Calculated properties

Task: estimate the r²SCAN+rVV10 result for SiMe3(NMe2) adsorbed on fluorinated bixbyite Y2O3(111), with 3.1 bridging F per nm² (adsorbed as the whole molecule, 0.52 per square nanometre).
Answer: shortest adsorbate–surface N–Y distance 2.81 Å, largest Si-N bond length change, adsorbed minus free molecule 0.066 Å and largest C-N bond length change, adsorbed minus free molecule 0.028 Å